Simulation summary

Substitutional carbon on the phosphorus site (C$_{P}$) in BaMg$_2$P$_2$ in P$\bar{3}$m1, #164 was studied in r2SCAN+rVV10 with HSE06 band edges, where its donor level (+/0) above E$_v$ equals 0.22 eV, its donor level (+/0) below E$_c$ equals 1.57 eV, its acceptor level (0/−) above E$_v$ equals 0.80 eV and its acceptor level (0/−) below E$_c$ equals 0.99 eV.
Si on Ga's site in Ag2CdZn3Ga2S8 in P1 (site 1a at 0.98 0.99 0.51) was studied in HSE06, where its donor level (+/0) above E$_v$ equals 2.63 eV and its donor level (+/0) below E$_c$ equals 0.04 eV.
A sulfur–vacancy defect pair (S$_{N}$–V$_{N}$) in zinc-blende boron nitride was studied in HSE06 (remark: S_N–v_N(0) can rearrange into a lower defect; S_N–v_N can rearrange into a lower defect), where its donor level (+/0) above E$_v$ equals 3.58 eV and its donor level (+/0) below E$_c$ equals 2.22 eV.
Within HSE06, substitutional vanadium on the titanium site in Y$_4$Ti$_3$GeO$_{14}$ in R$\bar{3}$m, #166 is found to have a donor level (+/0) above E$_v$ of 1.75 eV, a donor level (+/0) below E$_c$ of 2.74 eV, an acceptor level (0/−) above E$_v$ of 2.78 eV and an acceptor level (0/−) below E$_c$ of 1.71 eV.
Substitutional phosphorus on the sulfur site (P$_{S}$) in monoclinic gallium(III) sulfide in Cc, #9 (on the 4a site, fractional coordinates 0.36, 0.41, 0.12) was studied in HSE06, where its donor level (+/0) above E$_v$ equals 0.29 eV, its donor level (+/0) below E$_c$ equals 2.65 eV, its acceptor level (0/−) above E$_v$ equals 0.82 eV and its acceptor level (0/−) below E$_c$ equals 2.13 eV.
La on Ca's site in BaCa2(CO3)2F2 in Cmcm was studied in r2SCAN with HSE06 band edges, where its transition level (+/−) above E$_v$ equals 4.66 eV and its transition level (+/−) below E$_c$ equals 2.12 eV.
Within r2SCAN with HSE06 band edges, substitutional oxygen on the arsenic site (O$_{As}$) in chalcopyrite zinc silicon arsenide in I$\bar{4}$2d, #122 is found to have a transition level (+/−) above E$_v$ of 1.08 eV and a transition level (+/−) below E$_c$ of 0.69 eV.
Substitutional aluminum on the indium site (Al$_{In}$) in c-indium oxide (on the 8a site, fractional coordinates 0, 0, 0) was studied in HSE06, where its transition level (2+/0) above E$_v$ equals 0.46 eV and its transition level (2+/0) below E$_c$ equals 2.14 eV.
An yttrium–hydrogen defect pair (Y$_{Ca}$–H$_{i}$) in CaF$_2$ (calcium fluoride) in Fm$\bar{3}$m, #225 was studied in r²SCAN (remark: the host may rearrange around Y_Ca–H_i(-1); the host may rearrange around Y_Ca–H_i(-2)), where its double acceptor level (−/2−) above E$_v$ equals 8.30 eV.
Ca vacancy in SrCaF4 in R-3m was studied in r2SCAN with HSE06 band edges (remark: further charges may be stable), where its double acceptor level (−/2−) above E$_v$ equals 3.54 eV and its double acceptor level (−/2−) below E$_c$ equals 5.50 eV.
Within PBE0, a vacancy–vacancy defect pair (V$_{Ga}$–V$_{O}$) in InGaZnO$_4$ (IGZO) in P2/m, #10 (ordered alloy structure) is found to have an acceptor level (0/−) above E$_v$ of 1.50 eV.
Within HSE06, interstitial hydrogen (H$_{i}$) in Ba$_3$MgTa$_2$O$_9$ (barium magnesium tantalate) in P$\bar{3}$m1, #164 is found to have a transition level (+/−) above E$_v$ of 4.21 eV and a transition level (+/−) below E$_c$ of 0.64 eV.
C on Sb's site in CaCuSb in P63/mmc was studied in r2SCAN with HSE06 band edges, where its acceptor level (0/−) above E$_v$ equals 0.01 eV and its acceptor level (0/−) below E$_c$ equals 0.29 eV.
Cl on O's site in orthorhombic Y2W3O12 in Pbcn (site 8d at 0.16 0.14 0.21) was studied in r2SCAN with HSE06 band edges, where its donor level (+/0) above E$_v$ equals 4.16 eV, its donor level (+/0) below E$_c$ equals 1.99 eV, its acceptor level (0/−) above E$_v$ equals 5.25 eV and its acceptor level (0/−) below E$_c$ equals 0.90 eV.
Substitutional chromium on the calcium site (Cr$_{Ca}$) in Ba$_3$Ca$_2$Si$_2$N$_6$ in C2/c, #15 was studied in r2SCAN with HSE06 band edges (remark: further charges may be stable), where its acceptor level (0/−) above E$_v$ equals 2.43 eV and its acceptor level (0/−) below E$_c$ equals 0.20 eV.
Within HSE06, an indium antisite on the silver site (In$_{Ag}$) in AgIn$_3$P$_2$Te$_2$ in P$\bar{4}$m2, #115 (remark: further charges may be stable) is found to have a double donor level (2+/+) above E$_v$ of 0.69 eV, a double donor level (2+/+) below E$_c$ of 0.04 eV, a donor level (+/0) above E$_v$ of 0.72 eV and a donor level (+/0) below E$_c$ of 0.00 eV.
Within r2SCAN+rVV10 with HSE06 band edges, N on Te's site in Y2TeSe2 in Immm (remark: further charges may be stable) is found to have an acceptor level (0/−) above E$_v$ of 0.31 eV and an acceptor level (0/−) below E$_c$ of 1.82 eV.
A tellurium-site vacancy (V$_{Te}$) in RhGeTe$_3$ in R$\bar{3}$, #148 was studied in r2SCAN+rVV10 with HSE06 band edges, where its acceptor level (0/−) above E$_v$ equals 0.55 eV and its acceptor level (0/−) below E$_c$ equals 0.05 eV.
A barium-site vacancy (V$_{Ba}$) in BaS$_2$ (barium disulfide) in C2/c, #15 was studied in r2SCAN+rVV10 with HSE06 band edges (remark: further charges may be stable), where its double acceptor level (−/2−) above E$_v$ equals 1.17 eV and its double acceptor level (−/2−) below E$_c$ equals 1.54 eV.
Within r2SCAN with HSE06 band edges, a platinum-site vacancy (V$_{Pt}$) in sperrylite (platinum diarsenide) (remark: further charges may be stable) is found to have a transition level (3−/4−) above E$_v$ of 0.49 eV and a transition level (3−/4−) below E$_c$ of 0.12 eV.
A cadmium interstitial (Cd$_{i}$) in Cd$_2$P$_6$O$_{17}$ in P2$_1$/c, #14 was studied in r2SCAN with HSE06 band edges (remark: further charges may be stable; By its imaginary polar vibration the perfect crystal would distort at 0 K, and these numbers are for the undistorted form), where its transition level (2+/0) above E$_v$ equals 4.04 eV and its transition level (2+/0) below E$_c$ equals 2.40 eV.
Within r2SCAN+rVV10 with HSE06 band edges, Ba vacancy in BaLaAuTeSe2 in Cmcm is found to have an acceptor level (0/−) above E$_v$ of 0.03 eV, an acceptor level (0/−) below E$_c$ of 1.74 eV, a double acceptor level (−/2−) above E$_v$ of 0.11 eV and a double acceptor level (−/2−) below E$_c$ of 1.65 eV.
Substitutional beryllium on the boron site (Be$_{B}$) in Sr$_2$BN$_2$F in Pnma, #62 was studied in DD-RSH-CAM, where its acceptor level (0/−) above E$_v$ equals 1.95 eV and its acceptor level (0/−) below E$_c$ equals 3.05 eV.
Within HSE06, N on Te's site in rock-salt PbTe in Fm-3m is found to have an acceptor level (0/−) above E$_v$ of 0.00 eV and an acceptor level (0/−) below E$_c$ of 1.15 eV.